Calculated properties

LaCrAs₂(11-20) (space group R-3m), 6.0 Å slab | WC | work function 3.40 eV